Calculated properties

## Cl/Mo(100) at a coverage of 2.5 atoms/nm², recoil ejection of MoCl from the surface, MoCl incl. shared ligands, outward surface-normal recoil of 8.093 eV (one trajectory), 9 Mo-Mo and 1 Cl-Mo surface bonds, Mo 2.12 Å below the top atom, 0.79 nm² cell, 0 K
r2SCAN molecular dynamics results
atomic-sphere magnetic moment of the MoCl group at t = 177.6 fs: 3.94 Bohr magnetons
atomic-sphere magnetic moment of the MoCl group at t = 226.72 fs: 4.04 Bohr magnetons